DFT results

Compound	Symmetry	Case	Theory	Result	experiment
VMoS4F	P1	-	r2SCAN+rVV10	density ρ 3.96 g/cm³; formation energy with respect to competing phases 78 meV/atom; E_coh per atom 4.73 eV atom⁻¹; density of states at the Fermi level 0.12 per eV per atom	-
SrMo2O5	R3m	-	DFT (r2SCAN)	density ρ 6.23 g/cm³; formation energy with respect to competing phases 55 meV/atom; E_coh per atom 5.86 eV atom⁻¹; density of states at the Fermi level 0.16 per eV per atom	-
lanthanum ditelluride (LaTe2)	P4/nmm	treated as non-magnetic	r2SCAN+rVV10	density ρ 6.86 g/cm³; E_coh per atom 4.72 eV atom⁻¹; density of states at the Fermi level 0.189 per eV per atom	LaTe2 (Fe2As structure, P4/nmm): density 6.82 g/cm³
Zr2IrSn	Pmn2_1	-	DFT (r2SCAN)	density ρ 9.72 g/cm³; formation energy with respect to competing phases 95 meV/atom; E_coh per atom 6.15 eV atom⁻¹; density of states at the Fermi level 0.70 per eV per atom	-
ScAl4Bi4	Pm	-	r2SCAN+rVV10	density ρ 7.15 g/cm³; formation energy with respect to competing phases 64 meV/atom; E_coh per atom 3.42 eV atom⁻¹; density of states at the Fermi level 0.29 per eV per atom	-
titanium tritelluride (TiTe3)	P2_1/m	-	r2SCAN+rVV10	density ρ 6.56 g/cm³; formation energy with respect to competing phases 40 meV/atom; E_coh per atom 3.69 eV atom⁻¹; density of states at the Fermi level 0.34 per eV per atom	-
chromium antimony trisulfide (CrSbS3)	Pnma	-	DFT (r2SCAN)	density ρ 4.29 g/cm³; formation energy with respect to competing phases -19 meV/atom; E_coh per atom 3.67 eV atom⁻¹	-
MnRu3As8	P2/m	-	DFT (r2SCAN)	density ρ 7.77 g/cm³; formation energy with respect to competing phases 20 meV/atom; E_coh per atom 4.15 eV atom⁻¹; density of states at the Fermi level 0.09 per eV per atom	-
MgSe	I4/mcm	-	DFT (r2SCAN)	density ρ 3.11 g/cm³; formation energy with respect to competing phases 108 meV/atom; E_coh per atom 3.48 eV atom⁻¹	MgSe (phase not stated): cohesive energy 3.43 eV per atom (heats of formation); MgSe (rock salt, Fm-3m): density 4.2 g/cm³
AuGaZrO4	C2/c	-	DFT (r2SCAN)	density ρ 7.52 g/cm³; E_coh per atom 5.58 eV atom⁻¹	-
AgZrNSe	Pmn21	-	DFT (r2SCAN)	density ρ 6.44 g/cm³; formation energy with respect to competing phases 51 meV/atom; E_coh per atom 5.15 eV atom⁻¹	-
FeCoAl3	P2/m	-	DFT (r2SCAN)	density ρ 5.18 g/cm³; formation energy with respect to competing phases 73 meV/atom; E_coh per atom 4.33 eV atom⁻¹; density of states at the Fermi level 0.44 per eV per atom	-
KFeSeS	Cc	-	r2SCAN+rVV10	density ρ 3.34 g/cm³; formation energy with respect to competing phases 1 meV/atom; E_coh per atom 3.88 eV atom⁻¹	-
LaV2Ag	Pmma	-	DFT (r2SCAN)	density ρ 6.80 g/cm³; formation energy with respect to competing phases 52 meV/atom; E_coh per atom 4.12 eV atom⁻¹; density of states at the Fermi level 1.01 per eV per atom	-
YCu2O4	C2/c	-	r2SCAN+U	density ρ 6.11 g/cm³	-
tungsten tetraboride (WB4)	P6_3/mmc	-	DFT (r2SCAN)	density ρ 9.13 g/cm³; formation energy with respect to competing phases 8 meV/atom; E_coh per atom 6.79 eV atom⁻¹; density of states at the Fermi level 0.09 per eV per atom	-
FeInTh2AsO5	P2_1/m	-	DFT (r2SCAN)	density ρ 7.94 g/cm³; formation energy with respect to competing phases 92 meV/atom; E_coh per atom 6.39 eV atom⁻¹; density of states at the Fermi level 0.06 per eV per atom	-
Hf3Tc4Zn	P4/mmm	-	DFT (r2SCAN)	density ρ 12.46 g/cm³; E_coh per atom 6.02 eV atom⁻¹; density of states at the Fermi level 0.627 per eV per atom	-
TiSbTe4	P3	-	r2SCAN+rVV10	density ρ 6.07 g/cm³; formation energy with respect to competing phases 22 meV/atom; E_coh per atom 3.40 eV atom⁻¹; density of states at the Fermi level 0.20 per eV per atom	-
ScAsO4	P2/c	-	DFT (r2SCAN)	density ρ 4.94 g/cm³; formation energy with respect to competing phases 92 meV/atom; E_coh per atom 5.42 eV atom⁻¹	-
Co2FeAl	Fm-3m	-	DFT-PBEsol	density ρ 7.48 g/cm³; formation energy with respect to competing phases -22 meV/atom; density of states at the Fermi level 0.26 per eV per atom	-
Sc2Au3P4	P21/c	-	r2SCAN+rVV10	density ρ 7.26 g/cm³; formation energy with respect to competing phases 79 meV/atom; E_coh per atom 4.52 eV atom⁻¹; density of states at the Fermi level 0.13 per eV per atom	-
LiMn8N12	P-6m2	-	DFT (r2SCAN)	density ρ 4.14 g/cm³; formation energy with respect to competing phases 436 meV/atom; E_coh per atom 4.10 eV atom⁻¹; density of states at the Fermi level 0.32 per eV per atom	-
CaIn2TiO6	P4_2/mnm	-	DFT (r2SCAN)	density ρ 5.34 g/cm³; formation energy with respect to competing phases 253 meV/atom; E_coh per atom 5.26 eV atom⁻¹	-
Y2Te2S	Cmcm	-	r2SCAN+rVV10	density ρ 5.45 g/cm³; formation energy with respect to competing phases 16 meV/atom; E_coh per atom 5.27 eV atom⁻¹	-
Cr2VO5	C2/c	-	r2SCAN+U	density ρ 4.87 g/cm³; formation energy with respect to competing phases 32 meV/atom	-
covellite copper(II) sulfide	P6_3/mmc	-	DFT (r2SCAN)	density ρ 4.74 g/cm³; formation energy with respect to competing phases 8 meV/atom; E_coh per atom 3.70 eV atom⁻¹; density of states at the Fermi level 0.28 per eV per atom	density 4.7 g/cm³ (covellite), cohesive energy 670.2 kJ/mol (298 K)
Sc2SnO5	Cmc21	-	r2SCAN+rVV10	density ρ 4.53 g/cm³; formation energy with respect to competing phases 58 meV/atom; E_coh per atom 6.39 eV atom⁻¹	-
MgAuInSe2	P2_1/m	-	r2SCAN+rVV10	density ρ 7.13 g/cm³; formation energy with respect to competing phases 39 meV/atom; E_coh per atom 3.56 eV atom⁻¹; density of states at the Fermi level 0.08 per eV per atom	-
Sb3Te7	R-3m	-	r2SCAN+rVV10	density ρ 6.48 g/cm³; formation energy with respect to competing phases 48 meV/atom; E_coh per atom 2.64 eV atom⁻¹; density of states at the Fermi level 0.44 per eV per atom	-
La2AlSe5	Pmc2_1	-	r2SCAN+rVV10	density ρ 5.59 g/cm³; formation energy with respect to competing phases 67 meV/atom; E_coh per atom 4.98 eV atom⁻¹; density of states at the Fermi level 0.07 per eV per atom	-
Ta3Mo3C	P4/mmm	-	DFT (r2SCAN)	density ρ 13.08 g/cm³; formation energy with respect to competing phases 174 meV/atom; E_coh per atom 7.12 eV atom⁻¹; density of states at the Fermi level 0.52 per eV per atom	-